[r2SCAN meta-GGA] In6Se5S, two-dimensional (2D) nanosheet, -1% uniaxial strain along a shortest lattice vector: in-plane lateral strain = 0.286 %